According to LDA, scandium-doped HfO2 in the polar Pca2_1 phase, Sc on 12.5% of cation sites with compensating V_O on 3.12% of O sites (single-domain (111) epitaxial film at +2% in-plane biaxial strain, single Hf28Sc4O62 SQS, 1 ∥ long axis, 3 ∥ polarization defined relative to the fluorite phase) (remark: not checked against measurements) has an e33 of -0.38 C/m², an e31 of -0.58 C/m², an e32 of -0.82 C/m², an e15 of 0.07 C/m² and an e24 of 0.83 C/m².

According to HSE06, wurtzite Al0.75Sc0.25N with Mg on 6.25% of the cation sites and compensating vacancies on 2.08% of the N sites (fully relaxed, single Al33Sc12Mg3N47 SQS, single domain) (remark: not checked against measurements) has an e33 of 2.42 C/m², an e31 of -0.68 C/m², an e15 of -0.26 C/m² and an effective e31 of a clamped film of -2.03 C/m².

According to LDA, polar orthorhombic (Pca21) ZrO2 with N on 3.12% of the anion sites and compensating vacancies on 1.56% of the O sites (single-domain (111)-oriented film, -2% biaxial strain, Zr32O61N2 supercell, axis 1 along the long axis, axis 3 along the polarization referenced to fluorite) (remark: not checked against measurements) has an e33 of -1.84 C/m², an e31 of -0.25 C/m², an e32 of -1.64 C/m², an e15 of 0.02 C/m² and an e24 of 0.82 C/m².

At the PBEsol level, wurtzite AlN with Lu on 8.33% of the cation sites ((0001) film at +1% biaxial strain, one quasi-random Al44Lu4N48 cell, single domain) (remark: not checked against measurements) shows an e33 of 2.02 C/m², an e31 of -0.64 C/m², an e15 of -0.26 C/m² and an effective e31 of a clamped film of -1.47 C/m².

According to PBEsol, praseodymium-doped HfO2 in the polar Pca2_1 phase, Pr on 12.5% of cation sites with compensating V_O on 3.12% of O sites (0 GPa, Hf28Pr4O62 quasirandom supercell, single configuration, single domain, 1-axis on the long axis, 3-axis on the polarization vector as defined from cubic fluorite) (remark: not checked against measurements; the polar phase is strongly distorted) has an e33 of -0.36 C/m², an e31 of -0.17 C/m², an e32 of -0.52 C/m², an e15 of 0.22 C/m² and an e24 of 0.69 C/m².

At the HSE06 level, wurtzite ZnO with Ga on 4.17% of the cation sites and compensating vacancies on 2.08% of the cation sites (stress-free, one quasi-random Zn45Ga2O48 cell, single domain) (remark: not checked against measurements) shows an e33 of 1.15 C/m², an e31 of -0.65 C/m², an e15 of -0.42 C/m² and an effective e31 of a clamped film of -1.20 C/m².

At the r2SCAN+rVV10 level, HfO2 (polar orthorhombic, Pca2_1) co-doped with La on 3.12% and Sc on 3.12% of cation sites, with charge-compensating vacancies on 1.56% of the O sublattice (0 GPa, Hf30LaScO63 quasirandom supercell, single configuration, single domain, 1-axis on the long axis, 3-axis on the polarization vector as defined from cubic fluorite) (remark: not checked against measurements) shows an e33 of -1.43 C/m², an e31 of -1.47 C/m², an e32 of -1.59 C/m², an e15 of -0.23 C/m² and an e24 of 0.56 C/m².

According to HSE06, orthorhombic Pca2_1 HfO2:Al (6.25% of cation sites) with compensating vacancies on 1.56% and additional uncompensated vacancies on 1.56% of the O sites (0 GPa, Hf30Al2O62 quasirandom supercell, single configuration, single domain, 1-axis on the long axis, 3-axis on the polarization vector as defined from cubic fluorite) (remark: not checked against measurements) has an e33 of -1.29 C/m², an e31 of -1.96 C/m², an e32 of -1.31 C/m², an e15 of -0.43 C/m² and an e24 of 0.70 C/m².

According to r2SCAN+rVV10, (Li, Ta)-codoped w-AlN with Li on 12.5% and Ta on 12.5% of cation sites (fully relaxed, single Al36Li6Ta6N48 SQS, single domain) (remark: not checked against measurements; the gap is narrow, which makes responses unsure) has an e33 of 1.97 C/m², an e31 of -0.70 C/m², an e15 of -0.22 C/m² and an effective e31 of a clamped film of -1.78 C/m².

According to LDA, polar orthorhombic Hf0.5Zr0.5O2 (space group 29) with a cation-site Ce fraction of 6.25% (single-domain (001) epitaxial film at -3% in-plane biaxial strain, single Hf15Zr15Ce2O64 SQS, 1 ∥ long axis, 3 ∥ polarization defined relative to the fluorite phase) (remark: not checked against measurements; functionals disagree widely) has an e33 of -0.84 C/m².

According to r2SCAN, wurtzite Al0.75Sc0.25N with 8.33% La on the cation sublattice ((0001) monodomain film, in-plane biaxial strain +3%, a single quasi-random Al32Sc12La4N48 configuration) (remark: not checked against measurements) has an e33 of 3.03 C/m², an e31 of -0.56 C/m², an e15 of -0.23 C/m² and an effective e31 of a clamped film of -2.51 C/m².

According to PBEsol, wurtzite AlN co-doped with 2.08% C and 2.08% O on the anion sublattice (monodomain state, Al48CN46O cell at its equilibrium lattice parameters) (remark: not checked against measurements) has an e33 of 1.41 C/m², an e31 of -0.66 C/m², an e15 of -0.32 C/m² and an effective e31 of a clamped film of -1.11 C/m².